Simulation summary

AlB2-type tantalum diboride was studied in DFT-r2SCAN (remark: without LO-TO splitting), where its top zone-centre optical mode equals 808 cm-1.
NaScP2S6 (Fdd2) (at 600 K) was studied in DFT-r2SCAN, where its frequency at which the normalised accumulated lattice thermal conductivity for 100 nm crystallites reaches 50% equals 40 cm-1 and its frequency at which the normalised accumulated lattice thermal conductivity for 100 nm crystallites reaches 90% equals 105 cm-1.
ScAlB<sub>2</sub>O<sub>6</sub> (R-3, No. 148) (temperature: 300 K) was studied in DFT-r2SCAN, where its median MFP of heat-carrying phonons equals 45 nm, its median group velocity v<sub>g</sub> of the heat carriers equals 5.1 km s⁻¹ and its τ<sub>median</sub> of heat-conducting phonons equals 8.0 ps.
magnesium metagermanate (MgGeO<sub>3</sub>) (P2<sub>1</sub>/m, No. 11) (temperature: 600 K) was studied in r2SCAN+rVV10, where its v<sub>median</sub> of heat carriers along the axis of largest κ equals 3.4 km s⁻¹ and its median phonon lifetime (heat-carrying modes, κ<sub>max</sub> direction) equals 3.0 ps.
SnCl<sub>2</sub>·2H<sub>2</sub>O (P2<sub>1</sub>/c, No. 14) was studied in r2SCAN+rVV10, where its mean onsite force constant of the tin atoms equals 104 N/m, its mean onsite force constant of the oxygen atoms equals 545 N/m, its mean onsite force constant of the hydrogen atoms equals 249 N/m and its mean onsite force constant of the chlorine atoms equals 53 N/m.
Ni(O2)2F2 (Pca21) was studied in r2SCAN+rVV10, where its frequency of the highest phonon mode equals 1530 cm-1, its average phonon wavenumber equals 344 cm-1, its first-moment Debye temperature equals 661 K, its largest phonon band gap equals 951 cm-1, its zero-point energy correction equals 64.1 meV atom⁻¹ and its specific heat at constant volume at 298 K equals 0.875 J g⁻¹ K⁻¹.
Within DFT-r2SCAN, ZnNa<sub>2</sub>GeO<sub>4</sub> (Pc, No. 7) is found to have a minimum Ge–O interatomic distance of 1.76 Å, a minimum Zn–O interatomic distance of 1.94 Å and a minimum Na–O interatomic distance of 2.25 Å.
VAlSr<sub>2</sub>O<sub>5</sub> (Ima2, No. 46) was studied in r2SCAN+U and HSE06, where its position of the strongest infrared absorption band equals 316 cm-1, its IR intensity of the most intense mode equals 1252 km/mol, its sum of infrared (IR) band intensities equals 7531 km/mol and its maximum polar-mode LO frequency ω<sub>LO</sub> equals 878 cm-1.